Task: estimate the PBEsol on r²SCAN+rVV10 geometries result for perovskite BaTiO3 with 4 Ca for Ba in 8 formula units (one quasi-random cell, stress-free, space group Pmm2, pseudocubic axes a ≤ b ≤ c) (remark: not checked against measurements).
Answer: a-axis Born effective charge averaged over the Ti atoms 6.70 e, bb component of the Born effective charge tensor averaged over Ti sites 6.67 e, mean cc component of the Born effective charge tensor of Ti 5.11 e, a-axis Born effective charge averaged over the O atoms -3.10 e, bb component of the Born effective charge tensor averaged over O sites -3.10 e and mean cc component of the Born effective charge tensor of O -2.63 e

Task: estimate the GGA-PBEsol result for the band of the rock of CH3 bonded to C (mixed with the C-C stretch of CH3 bonded to C; the lower in wavenumber of 2 such; one mode per cell) at the reacting site after the step EtSH → SEt* + H* (EtSH dissociates at a bond to H) on bare Ru(0001) (1.0 nm² cell) (remark: such values missed their lab check in r2SCAN+rVV10; the product may have lower forms).
Answer: band position (harmonic approximation) 936 cm-1